First-principles data

compound & symmetry & method & formation energy [eV/atom] \\
\hline
Ac3BN4 & R-3c & r2SCANh & -1.37 \\